DFT results

r2SCAN+rVV10 run on Si-rich hydrogenated amorphous silicon nitride (a-SiN:H, 13 at.% H, Si52N56H16 supercell), reaction Si-H + HBr → Si-Br + H2 of one molecule with one Si-H bond, at one 1.49 Å bond picked as typical, with the attacked Si bonded to 2 H and 2 N, and the leaving H to 1 Si, with the molecule beside it, before it reacts (remark: the glass is a bond-switching model) finished: separation between the Si under attack and the departing H = 1.48 Å, distance between the attacked Si and the Br of the molecule = 2.92 Å, separation between the incoming molecule's Br and the transferred H = 1.49 Å, separation between the leaving and transferred hydrogen atoms = 2.17 Å
r2SCAN+rVV10 run on (100) slab in vacuum with 12 cation layers cleaved from bulk α-PbO2-type GeO2 (space group Pbcn), indices based on a 4.3 × 5.3 × 4.8 Å unit cell, bare surfaces (remark: not checked against measurements) finished: mean QTAIM charge of the cations in cation plane 1 from the surface (top and bottom averaged) = 2.46 e, mean QTAIM charge of the cations in cation plane 2 from the surface (top and bottom averaged) = 2.58 e, mean QTAIM charge of the cations in cation plane 3 from the surface (top and bottom averaged) = 2.58 e, mean QTAIM charge of the cations in cation plane 4 from the surface (top and bottom averaged) = 2.58 e, mean QTAIM charge of the cations in cation plane 5 from the surface (top and bottom averaged) = 2.58 e, mean QTAIM charge of the cations in cation plane 6 from the surface (top and bottom averaged) = 2.58 e
HSE06 run on interstitial hydrogen near the interface between SiO2 and Ge(001), d = 5.6 Å from interface 2 into a-SiO2, bonding: 1 O (q = +1), 1 Si (q = -1) (remark: one site in one model; shallow levels aren't counted; its depth differs with its charge) finished: single stable charge state over the full range of E_F in the Ge gap = 1 e
HSE06 run on 4H-SiC [P63mc], F on C's site next to vanadium (V, which isn't a vacancy) on Si's site, 4H polytype, charge +1, spin 3/2, on the hexagonal site of C and the quasi-cubic site of Si, about C1 symmetry, nucleus: Si with 3 C at 1.85 to 1.87 Å, 3.16 Å from the atom with the most spin (remark: this charge is never the stable one; a state with opposed spins is lower; the ground state is unsure; the isotropic part lacks core polarization) finished: ²⁹Si A-tensor principal component of least magnitude = -65.2 MHz, ²⁹Si principal hyperfine coupling constant (intermediate in magnitude) = -65.8 MHz, largest-magnitude principal value of the ²⁹Si hyperfine tensor = -123 MHz
r2SCAN+rVV10 run on complex of Ni_Mo and a nearby H adatom in unsupported monolayer 2H-MoS2 (remark: such values missed their lab check) finished: transition level ε(+/0) measured from the VBM = 0.35 eV, transition level ε(+/0) measured down from the CBM = 1.42 eV, vacuum-referenced (+1/0) charge transition level = -5.81 eV, transition level ε(0/-) measured from the VBM = 1.22 eV, transition level ε(0/-) measured down from the CBM = 0.55 eV, vacuum-referenced (0/-1) charge transition level = -4.94 eV
r2SCAN on r2SCAN+rVV10 geometries run on M-phase (P21/c) HfO2 (111) film with 6 layers of metal ions and vacuum on both sides, bare, 1 Ti_Hf per 49 Å² cell, dopants in the middle layers (remark: not checked against measurements) finished: dopant solution energy (rutile TiO2 consumed, monoclinic HfO2 formed) = 0.296 eV per Ti, magnitude of the doping-induced change in the vacuum-level step = 0.20 eV
r2SCAN+rVV10 on rev-vdW-DF2 geometries run on clean rhodium (111) surface, ordered monolayer of the alcohol C8H18O (R-OH → RO* + ½ H2, R = octyl), 4.02 × 10¹⁴ molecules/cm², 1 per cell (remark: this kind of calculation missed its lab check; such changes were mostly too negative) finished: Φ_coated − Φ_uncoated = -1.95 eV
PBEsol ΔSCF on r2SCAN+rVV10 geometries run on bare NiSi (010) substrate (Pnma axes, b < a, c), Al atom (bonded to O and 2 C, and to 2 Ni of the surface) of intact adsorbed AlMe2(OiPr), coverage = 0.44/nm2 (remark: its lab check passed, but had no case like this; the thin slab distorts; the surface is metastable, as it has a lower form; its calibration, in a metal, may not carry over; at best metastable, as a reacted form is lower) finished: binding energy of the Al 2p3/2 photoemission line (zero at the Fermi level, calibrated using one measured line) = 73.08 eV